ωB97M-V//ωB97X-D3(BJ) gives gaseous CrCp(CO)(NO) (name: carbonyl(cyclopentadienyl)(nitrosyl)chromium) (remark: spin-contaminated) an O 2p character of the vertically ionized orbital of 46 %, a N 2p character of the vertically ionized orbital of 36 %, a Cr 3d character of the vertically ionized orbital of 14 % and a r.m.s. radius of the orbital that loses an electron on vertical ionisation of 1.4 angstrom.
ωB97M-V//ωB97X-D3(BJ) predicts that gaseous Mn(OH)(acac) (name: (acetylacetonato)(hydroxo)manganese) has an O 2p character of the vertically ionized orbital of 50 %, a Mn 3d character of the vertically ionized orbital of 37 %, a C 2p character of the vertically ionized orbital of 8 % and a r.m.s. radius of the orbital that loses an electron on vertical ionisation of 1.9 angstrom.